Ga2In2Ti7B8 (space group P-3m1, trigonal), (0001) slab / r²SCAN / surface energy γ 0.18 J/m2
WBe3N4 (space group P-43m, cubic), carriers: holes / HSE / HSE06 mh* in the lightest direction without SOC 0.90 m₀ / hole mass mh (max. over directions, HSE06 w/o SOC) 0.90 m₀ / assured m*_DOS,h (HSE06, no SOC) 3.26 m₀ / valence-band Nv*K* (HSE06 hybrid functional, w/o SOC) 6.8 / assured valence-band Fermi surface complexity factor Nv*K* from HSE06 without spin–orbit interaction 6.8 / minimum vertical separation between the two highest valence bands near the VBM (HSE06 without SOC) 0.00 eV